Crystal; Space group; Case; Method; Result
CaCuMg; Pbcm; Ca_i^0, 24-site supercell; HSE06; electronic DOS in a window of about ±0.4 eV centered on the Fermi energy 0.423 states/eV per atom
GdPd2Si; Pnma; (100) surface, 11.0 Å film; r2SCAN; electron work function 4.43 eV